First-principles data

## amorphous InGaZnO4 (cooled at 270 K/ps), O atom (bonded to 3 In and 1 Ga; 3.26 Å from the defect) at interstitial H (charge -1; as a hydroxyl; nearest metals Ga at 2.5 Å, Zn at 2.6 Å, Zn at 2.7 Å, In at 2.7 Å and Zn at 2.8 Å)
LAK on r2SCAN geometries results
remark: such values missed their lab check; a learned potential made the glass; it may ionize in a larger cell; metals trap two of the electrons, and in HSE06 such forms are almost never as stable as charge +1; includes a lasting rearrangement of the glass
quadrupole coupling C_Q of ¹⁷O: 2.91 MHz

## monoclinic HfO2 [P21/c], P on Hf's site, net spin 1 μB at charge 0 and 0 μB at charge -1
HSE06 + one-dimensional multiphonon theory results
remark: one charge is never the lowest (negative U); such values missed their lab check badly, and real capture can be far faster
direct multiphonon capture cross-section at 300 K (electron capture at charge 0): 1.1e-19 cm²
direct multiphonon capture cross-section at 150 K (electron capture at charge 0): 2.2e-20 cm²
direct multiphonon capture cross-section at 450 K (electron capture at charge 0): 7.2e-19 cm²
direct multiphonon capture coefficient at 300 K (electron capture at charge 0): 1.1e-12 cm³/s
activation energy of the capture cross-section near 300 K (electron capture at charge 0): 0.10 eV

## Si(111), with one Cl on each top Si atom, etch step H(g) → H (on its neighbour Si), with none of the surface's bonds parted (the first reaction of H• near the Si-Si back bond of (*Si)3SiCl), 1.15 nm² cell
r2SCAN+rVV10 results
remark: the saddle may be that of another motion
zero-point correction to the activation barrier (from the adsorbed state): 0.02 eV
zero-point correction to the transition-state energy (relative to the separated reactants): 0.05 eV

## a regular Si-Si bond with added Cl near the interface of SiO2 on Si(001) (model 2), 1.9 Å into the Si from interface 1
HSE06 hybrid DFT results
remark: one site in one model; a metastable level; the defect moves or rebonds away from this site; includes a wider rearrangement of the stack; a lower state of another sort isn't counted; this method missed its lab check
transition level above valence band of Si (+1/0): 0.85 eV

## PH3 on Mo(110) precovered with 0.5 ML O in threefold hollow sites, (2×1) cell, molecular adsorption, coverage 0.89 nm⁻²
vdW-DF2 results
shortest bond from adsorbate P to surface Mo: 2.62 Å

## cerium-doped ZrO2 in the polar Pca2_1 phase, Ce on 6.25% of cation sites, coherently strained (001) film, +3% biaxial, disorder represented by one Zr30Ce2O64 quasirandom cell, single ferroelectric domain, 1-axis long, 3-axis parallel to the fluorite-referenced polarization
r2SCAN meta-GGA results
remark: not checked against measurements
piezoelectric constant d33,f of a clamped film (along its normal): -8.45 pm/V

## rutile germanium dioxide, substitutional Cu impurity at the Ge site, lowest-energy structure taken separately for each charge
HSE06 hybrid DFT results
remark: not checked against measurements
relaxation volume (charge 0): 3.3 Å³

## Si0.5Ge0.5(100)-(2×1) surface, each dimer atom capped by one H, etch step (*Si)2(*SiH)GeH + HF(g) → (*Si)(*SiH)GeHF + *SiH (HF breaking the Ge-Si back bond), reactant-state bonds at one Ge centre: r(Ge–H) = 1.54 Å, r(Ge–Si) = 2.40/2.41/2.44 Å, cell area = 1.22 nm²
transition-state theory on ωB97M-V//r2SCAN+rVV10 with a CCSD(T) cluster correction results
remark: r2SCAN+rVV10 missed its lab check on barriers; a lower path may exist; one random arrangement of the alloy
log10 of the rate of crossing the barrier in s⁻¹ (from the gas at 1 Torr, per free site, 25 °C): -30.0
log10 of the rate of crossing the barrier in s⁻¹ (from the gas at 1 Torr, per free site, 250 °C): -15.7
log10 of the rate of crossing the barrier in s⁻¹ (from the gas at 1 Torr, per free site, 600 °C): -8.0
log10 of the rate constant of crossing the barrier in s⁻¹ (from the adsorbed state, 25 °C): -23.6

## the gas-phase dissociative ionization e⁻ + ZrCl3(OCH2CF3) → ZrCl2(OCH2CF3)⁺ (rearranged) + Cl + 2 e⁻
r2SCAN-D4//ωB97X-D3(BJ) results
remark: not checked against measurements
thermochemical threshold energy at 0 K: 11.75 eV

## In2O3 (amorphous), O atom (bonded to 4 In at 2.16 to 2.28 Å), non-defective cell, melt-quench realization 2
r2SCAN meta-GGA results
remark: such values missed their lab check; a learned potential made the glass
quadrupole coupling C_Q of ¹⁷O: -2.84 MHz
field-gradient asymmetry η: 0.69

## dissociative attachment process e + CHF2CF2 → F + C2HF3⁻ in the gas phase, parent molecule: 1,1,2,2-tetrafluoroethyl radical
CCSD(T)//ωB97X-D3(BJ) results
remark: not checked against measurements
thermochemical threshold energy at 0 K: 3.16 eV

## Si3N4 [P63/m], cleavage on the (10-11) plane, β-Si3N4-type structure, cut between atomic planes 0.26 Å apart, with N outermost on both sides
r2SCAN+rVV10 on r2SCAN geometries results
remark: not checked against measurements
rigid work of separation (both faces together, unrelaxed): 8.25 J/m²
peak traction (in rigid separation, estimated at r2SCAN's peak opening): 63.5 GPa

## clean cobalt (0001) surface, ordered monolayer of the carboxylic acid C7H6O2 (R-COOH → RCOO* + ½ H2, R = phenyl), coverage 3.81 molecules nm⁻², 2 per surface cell
rev-vdW-DF2 results
remark: this kind of calculation missed its lab check; such tilts were far too large
mean tilt of the tails from the surface normal: 10 degrees

## the reaction cymene* → cyclo[C(C(CH3)2)CHCHC(CH3)CHCH]* + H* on Ru(0001), cymene: p-cymene
optB88-vdW//rev-vdW-DF2 results
remark: the same calculation in rev-vdW-DF2 missed its lab check
activation barrier from the adsorbed reactant: 0.17 eV
energy of the transition state relative to the gas-phase reactant: -2.35 eV

## amorphous In-Ga-Zn oxide (In:Ga:Zn = 1:1:4), O atom (bonded to 1 Ga and 2 Zn; 3.68 Å from the defect) at an O vacancy holding one H (charge -1; as H on metal; the missing O was bonded to 4 Zn; nearest metals Zn at 1.1 Å, Zn at 1.6 Å, Zn at 2.2 Å, Zn at 3.2 Å and Zn at 3.3 Å)
HSE06 on r2SCAN geometries results
remark: such values missed their lab check; a learned potential made the glass; metals trap two of the electrons, and in HSE06 such forms are almost never as stable as charge +1; includes a lasting rearrangement of the glass
quadrupole coupling C_Q of ¹⁷O: 5.24 MHz

## In-Ga-O in the amorphous phase (In:Ga at. ratio 3:1), Ga atom (bonded to 4 O; 3.69 Å from the defect) at an O vacancy (charge +2; the missing O was bonded to 2 In and 1 Ga; nearest metals In at 2.1 Å, Ga at 2.4 Å, In at 2.8 Å, In at 3.1 Å and In at 3.5 Å)
r2SCAN meta-GGA results
remark: such values missed their lab check; a learned potential made the glass; includes a lasting rearrangement of the glass; the sign means little, as η is near 1
quadrupole coupling C_Q of ⁷¹Ga: -11.9 MHz
field-gradient asymmetry η: 0.91

## La-doped wurtzite AlN with La on 4.17% of cation sites, fully relaxed, single Al46La2N48 SQS, single domain
HSE06 hybrid DFT results
remark: not checked against measurements
piezoelectric constant e33: 1.56 C/m²
piezoelectric constant e31: -0.59 C/m²
piezoelectric constant e15: -0.42 C/m²
piezoelectric constant e31,f of a clamped film: -1.07 C/m²

## Cu(111) with Bi on 1/4 of the lattice sites of the first layer
r2SCAN+rVV10 results
remark: the added element's arrangement is assumed
work function: 4.06 eV

## a-In–Ga–Zn–O with cation ratio In:Ga:Zn = 1:2:1, O atom (neighbours Ga at 1.86 Å (which has 4 O), In at 2.16 Å (6 O), In at 2.17 Å (6 O)), defect-free, melt-quenched sample 3, broadened by 1 eV, energy scale aligned to the experimental peak of ZnO
r2SCAN with a full core hole results
remark: not checked against measurements; a learned potential made the glass
peak cross-section of the O K-edge absorption (1st of 4 peaks): 0.96 Mb
peak cross-section of the O K-edge absorption (2nd of 4 peaks): 0.98 Mb
peak cross-section of the O K-edge absorption (3rd of 4 peaks): 0.95 Mb
peak cross-section of the O K-edge absorption (4th of 4 peaks): 0.35 Mb

## gaseous HfCp(NMe2)2, name: (cyclopentadienyl)bis(dimethylamido)hafnium
binary-encounter-Bethe (BEB) theory on Hartree-Fock orbitals with an ωB97M-V threshold results
remark: not checked against measurements; Hartree-Fock's electronic state may differ from DFT's
total electron-impact ionization cross section at 50 eV: 29.7 Å²
total electron-impact ionization cross section at 70 eV: 31.3 Å²
total electron-impact ionization cross section at 100 eV: 30.3 Å²
total electron-impact ionization cross section at 200 eV: 24.0 Å²
total electron-impact ionization cross section at 500 eV: 14.0 Å²
total electron-impact ionization cross section at 1000 eV: 8.49 Å²

## 2H-tungsten disulfide, S vacancy next to a substitutional C impurity at the S site, 2H polytype, at the measured lattice, charge 0, atom: S with 3 W at 2.37 to 2.42 Å, 3.2 Å from the defect
PBEsol ΔSCF on r2SCAN geometries results
remark: such values missed their lab check, which had only other elements
core-level S 2p binding-energy shift (relative to the perfect crystal): 0.06 eV

## C11b MoSi2(110) / about 10 Å of melt-quenched TiN / C11b MoSi2(110) junction, lowest-E of 3 small models, layers in order from the bottom up, parallel close-packed rows
DFT (PBEsol) results
remark: the same calculation in r2SCAN missed its lab check; a learned potential made the glass
rigid work of separation (at the weakest rigid cut): 2.95 J/m²
relaxed work of separation (at the weakest rigid cut): 1.75 J/m²
rigid work of separation (between the lower MoSi2 and the TiN): 3.76 J/m²
rigid work of separation (between the TiN and the upper MoSi2): 2.95 J/m²

## dissociation of Mo(HBr)(NH2)* into Mo(NH2)* and HBr* on Mo/N-terminated β-Mo2N(001)
rev-vdW-DF2 results
remark: this method missed its lab check
activation barrier from the adsorbed reactant: 0.43 eV

## beta-gallium oxide, O self-interstitial next to a substitutional Al impurity at the Ga site, charge -1, spin 1/2, on the Ga site with 6 O at a mean 2.00 Å, about C1 symmetry, nucleus: Ga with 6 O at 1.93 to 2.19 Å, 2.49 Å from the atom with the most spin
r2SCAN on HSE06 geometries results
remark: this charge is never the stable one; the isotropic part lacks core polarization; in a test radical the isotropic part was over 25% off the all-electron value
isotropic ⁶⁹Ga hyperfine coupling a: -35.5 MHz
axial ⁶⁹Ga hyperfine coupling b (A∥ = a + 2b): -1.04 MHz